Computed values

When a Si substitutional on Ge (site 5 of 5) in triclinic Sn6CGe5 (space group P1) (1 in 10) is calculated with DFT (LDA), the substitutional energy is 0.16 eV.

When a Cd substitutional on Ru (site 2 of 2) in nine-layer rhombohedral barium ruthenate (1 in 6) is calculated with DFT-PBEsol, the substitutional energy is 1.20 eV.

When a Bi substitutional on As in monoclinic Sb2AsS2 (space group C2/m) (1 in 6) is calculated with r2SCAN+D3(BJ)-ATM, the substitutional energy is 0.26 eV.

We ran PET-OMat-S (machine-learned potential) on a Ga substitutional on Al (site 3 of 3) in triclinic ordered ZnIn0.5Al1.5O4 (space group P1) (1 in 6) and found that its substitutional energy is 3.00 eV.